{"compound": "Ge(111), with one H on each top Ge atom", "system": "etch step (*Ge)GeHF2 + H2O(g) → *GeH + GeHF2(OH)(g) (H2O breaking the last Ge-Ge back bond), 1.25 nm² cell", "method": "transition-state theory on HSE06-D3(BJ)//r2SCAN+rVV10 with a ωB97M-V cluster correction", "remark": "r2SCAN+rVV10 missed its lab check on barriers", "log10 of the reaction rate per free site in s⁻¹ from the gas phase at 1 Torr and 25 °C": -25.3, "log10 of the reaction rate per free site in s⁻¹ from the gas phase at 1 Torr and 250 °C": -13.2, "log10 of the reaction rate per free site in s⁻¹ from the gas phase at 1 Torr and 600 °C": -6.6, "base-10 logarithm of the first-order rate constant in s⁻¹ for reaction of the adsorbed reactant at 25 °C": -20.1, "base-10 logarithm of the first-order rate constant in s⁻¹ for reaction of the adsorbed reactant at 250 °C": -6.4, "base-10 logarithm of the first-order rate constant in s⁻¹ for reaction of the adsorbed reactant at 600 °C": 0.9}
{"compound": "β-phase Ga2O3(010) surface after hydroxylation, with areal densities of 5.8 nm⁻² for terminal OH and 5.8 nm⁻² for bridging OH", "system": "reaction O-GaMe2* + H2O2 → O-GaMe(OMe)* + H2O (oxidant's insertion; following O-H* + GaMe3 → O-GaMe2* + CH4; the grafted Ga is bonded to one O and one OH of the surface), surface supercell of 1.37 nm²", "method": "transition-state theory on HSE06-D3(BJ)//r2SCAN+rVV10", "remark": "not checked against measurements", "log10 of the reaction rate per free site in s⁻¹ from the gas at 1 Torr and 100 °C": -7.5, "log10 of the reaction rate per free site in s⁻¹ from the gas at 1 Torr and 200 °C": -5.8, "log10 of the reaction rate per free site in s⁻¹ from the gas at 1 Torr and 300 °C": -4.6, "log10 of the reaction rate per free site in s⁻¹ from the gas at 1 Torr and 400 °C": -3.8, "log₁₀ of the first-order rate constant for reaction from the adsorbed state, in s⁻¹, at 100 °C": -6.6, "log₁₀ of the first-order rate constant for reaction from the adsorbed state, in s⁻¹, at 200 °C": -2.4}
{"compound": "β-Si3N4(0001) with 6.0 NH2 and 6.0 NH per nm²", "system": "reaction N-ZrCl(NH2)2* + NH3 → N-Zr(NH2)3* + HCl (co-reactant's ligand exchange; following N-H* + ZrCl4 → N-ZrCl3* + HCl and then N-ZrCl3* + NH3 → N-ZrCl2(NH2)* + HCl and then N-ZrCl2(NH2)* + NH3 → N-ZrCl(NH2)2* + HCl; the grafted Zr is bonded to one N and three NH2 of the surface), 1.50 nm² cell", "method": "transition-state theory on r2SCAN+rVV10", "remark": "this method missed its lab check on barriers; the products lie above the transition state", "log10 of the reaction rate per free site (s⁻¹) from the gas phase at 1 Torr and 100 °C": -2.1, "log10 of the reaction rate per free site (s⁻¹) from the gas phase at 1 Torr and 200 °C": -1.1, "log10 of the reaction rate per free site (s⁻¹) from the gas phase at 1 Torr and 300 °C": -0.4, "log10 of the reaction rate per free site (s⁻¹) from the gas phase at 1 Torr and 400 °C": 0.1, "log10 of the first-order rate constant in s⁻¹ for barrier crossing from the adsorbed state at 100 °C": 1.6, "log10 of the first-order rate constant in s⁻¹ for barrier crossing from the adsorbed state at 200 °C": 3.7}
{"compound": "low-cristobalite SiO2(101) carrying 4.9 single (Q³) SiOH groups per 100 Å²", "system": "reaction O-BEt2* + NH3 → O-BEt(NH2)* + C2H6 (co-reactant's ligand exchange; following O-H* + BEt3 → O-BEt2* + C2H6; the grafted B is bonded to one O of the surface), simulation cell of area 1.63 nm²", "method": "transition-state theory on HSE06-D3(BJ)//r2SCAN+rVV10 with a ωB97M-V cluster correction", "remark": "r2SCAN+rVV10 missed its lab check on barriers", "log10 of the reaction rate per free site (s⁻¹) from the gas phase at 1 Torr and 100 °C": -9.6, "log10 of the reaction rate per free site (s⁻¹) from the gas phase at 1 Torr and 200 °C": -7.3, "log10 of the reaction rate per free site (s⁻¹) from the gas phase at 1 Torr and 300 °C": -5.9, "log10 of the reaction rate per free site (s⁻¹) from the gas phase at 1 Torr and 400 °C": -4.8, "log10 of the first-order rate constant in s⁻¹ for barrier crossing from the adsorbed state at 100 °C": -8.8, "log10 of the first-order rate constant in s⁻¹ for barrier crossing from the adsorbed state at 200 °C": -4.4}
{"compound": "hydroxylated monoclinic HfO2(-111), with 2.3 terminal OH, 2.3 bridging OH and 2.3 H2O per nm²", "system": "reaction O-H* + InMe3 → O-InMe2* + CH4 (first ligand exchange), 1.31 nm² cell", "method": "transition-state theory on rev-vdW-DF2//r2SCAN+rVV10", "remark": "r2SCAN+rVV10 missed its lab check on barriers", "log10 of the reaction rate per free site in s⁻¹ from the gas at 1 Torr and 100 °C": 3.2, "log10 of the reaction rate per free site in s⁻¹ from the gas at 1 Torr and 200 °C": 2.4, "log10 of the reaction rate per free site in s⁻¹ from the gas at 1 Torr and 300 °C": 1.9, "log10 of the reaction rate per free site in s⁻¹ from the gas at 1 Torr and 400 °C": 1.6}
{"compound": "Si(110):F (1 F per top Si)", "system": "etch step F2(g) → F (on the site's own Si and its neighbour Si) + F (on the site's own Si), with the surface's Si-Si parted (the first reaction of F2 near the Si-Si back bond of (*Si)(*SiF)SiF2; once the site has reacted with 1 F2), in-plane cell area of 1.25 nm²", "method": "transition-state theory on HSE06-D3(BJ)//r2SCAN+rVV10 with a ωB97M-V cluster correction", "remark": "r2SCAN+rVV10 missed its lab check on barriers; another bond may react more easily", "log10 of the reaction rate per free site in s⁻¹ from the gas phase at 1 Torr and 25 °C": 1.0, "log10 of the reaction rate per free site in s⁻¹ from the gas phase at 1 Torr and 250 °C": 2.0, "log10 of the reaction rate per free site in s⁻¹ from the gas phase at 1 Torr and 600 °C": 2.8, "base-10 logarithm of the first-order rate constant in s⁻¹ for reaction of the adsorbed reactant at 25 °C": 8.7}
{"compound": "bare anatase TiO2(101)", "system": "reaction MeOH → OMe* + H* (dissociative adsorption), 1.16 nm² cell", "method": "transition-state theory on HSE06-D3(BJ)//r2SCAN+rVV10", "remark": "r2SCAN+rVV10 missed its lab check on barriers", "log10 of the reaction rate per free site (s⁻¹) from the gas phase at 1 Torr and 400 °C": 4.5, "log10 of the first-order rate constant in s⁻¹ for barrier crossing from the adsorbed state at 100 °C": 4.3, "log10 of the first-order rate constant in s⁻¹ for barrier crossing from the adsorbed state at 200 °C": 6.1, "log10 of the first-order rate constant in s⁻¹ for barrier crossing from the adsorbed state at 300 °C": 7.3, "log10 of the first-order rate constant in s⁻¹ for barrier crossing from the adsorbed state at 400 °C": 8.1}
{"compound": "(100)-oriented Si0.5Ge0.5 with a 2×1 surface whose dimer atoms each carry one H", "system": "etch step (*Ge)2(*SiH)Ge• + CH3F(g) → (*Ge)2(*SiH)GeF + CH3(g) (the dangling bond taking F from CH3F), in-plane cell area of 1.22 nm²", "method": "transition-state theory on HSE06-D3(BJ)//r2SCAN+rVV10 with a CCSD(T) cluster correction", "remark": "this method missed its lab check on barriers; one random arrangement of the alloy; semilocal DFT tends to lower or remove radicals' barriers", "log10 of the reaction rate per free site in s⁻¹ from the gas phase at 1 Torr and 25 °C": -16.9, "log10 of the reaction rate per free site in s⁻¹ from the gas phase at 1 Torr and 250 °C": -7.8, "log10 of the reaction rate per free site in s⁻¹ from the gas phase at 1 Torr and 600 °C": -2.7, "base-10 logarithm of the first-order rate constant in s⁻¹ for reaction of the adsorbed reactant at 25 °C": -10.3, "base-10 logarithm of the first-order rate constant in s⁻¹ for reaction of the adsorbed reactant at 250 °C": -0.3}
{"compound": "bare GaAs(110)", "system": "reaction WF6 → WF5* + F* (dissociative adsorption), 1.35 nm² cell", "method": "transition-state theory on rev-vdW-DF2//r2SCAN+rVV10", "remark": "r2SCAN+rVV10 missed its lab check on barriers", "log10 of the reaction rate per free site in s⁻¹ from the gas at 1 Torr and 100 °C": -5.2, "log10 of the reaction rate per free site in s⁻¹ from the gas at 1 Torr and 200 °C": -3.9, "log10 of the reaction rate per free site in s⁻¹ from the gas at 1 Torr and 300 °C": -3.0, "log10 of the reaction rate per free site in s⁻¹ from the gas at 1 Torr and 400 °C": -2.4, "log₁₀ of the first-order rate constant for reaction from the adsorbed state, in s⁻¹, at 100 °C": 3.3, "log₁₀ of the first-order rate constant for reaction from the adsorbed state, in s⁻¹, at 200 °C": 5.3}
{"compound": "otherwise H-covered Ge(001)-2×1", "system": "reaction Si3H8(g) → SiH(SiH3)2* + H* (dissociative adsorption; SiH(SiH3)2 goes to the Ge atom and H to the Sn atom) at the two atoms of one dimer (bare Ge and bare Sn), 2.56 nm² cell", "method": "transition-state theory on r2SCAN+rVV10", "remark": "this method missed its lab check on barriers; a lower path may exist", "log10 of the reaction rate per free site in s⁻¹ from the gas at 1 Torr and 300 °C": -0.7, "log10 of the reaction rate per free site in s⁻¹ from the gas at 1 Torr and 400 °C": -0.4, "log10 of the reaction rate per free site in s⁻¹ from the gas at 1 Torr and 500 °C": -0.2, "log₁₀ of the first-order rate constant for reaction from the adsorbed state, in s⁻¹, at 300 °C": 6.5, "log₁₀ of the first-order rate constant for reaction from the adsorbed state, in s⁻¹, at 400 °C": 7.4, "log₁₀ of the first-order rate constant for reaction from the adsorbed state, in s⁻¹, at 500 °C": 8.1}
{"compound": "4H-SiC(000-1), with one H on each top C atom", "system": "etch step H2O2(g) → H2O (near the surface, with no covalent bond to it) + O (on the site's neighbour Si and a further C), with the surface's Si-C parted (the first reaction of H2O2 near the C-Si back bond of (*Si)3CH), 0.98 nm² cell", "method": "transition-state theory on RPBE//r2SCAN+rVV10", "remark": "r2SCAN+rVV10 missed its lab check on barriers; a structure isn't fully relaxed; another bond may react more easily; on the hexagonally stacked one of this polytype's two terraces", "log10 of the reaction rate per free site in s⁻¹ from the gas phase at 1 Torr and 25 °C": -29.3, "log10 of the reaction rate per free site in s⁻¹ from the gas phase at 1 Torr and 250 °C": -15.7, "log10 of the reaction rate per free site in s⁻¹ from the gas phase at 1 Torr and 600 °C": -8.1}
{"compound": "H-covered InN(0001) surface with (2×2) periodicity and N adatoms", "system": "reaction Zn(C2H5)2(g) + H* → ZnC2H5* + C2H6(g) (exchange with a surface group; the molecule's C atom bonds to the surface group's H atom, and the rest of the molecule stays on the surface) at a surface N adatom, surface supercell of 1.30 nm²", "method": "transition-state theory on RPBE//r2SCAN+rVV10", "remark": "not checked against measurements; a barrierless path may exist; a higher saddle may lie on the way", "log10 of the reaction rate per free site in s⁻¹ from the gas at 1 Torr and 400 °C": -10.4, "log10 of the reaction rate per free site in s⁻¹ from the gas at 1 Torr and 550 °C": -8.4, "log10 of the reaction rate per free site in s⁻¹ from the gas at 1 Torr and 700 °C": -7.0, "common logarithm of the rate constant in s⁻¹ for going from an intermediate over the barrier at 400 °C": 2.2, "common logarithm of the rate constant in s⁻¹ for going from an intermediate over the barrier at 550 °C": 4.2, "common logarithm of the rate constant in s⁻¹ for going from an intermediate over the barrier at 700 °C": 5.6}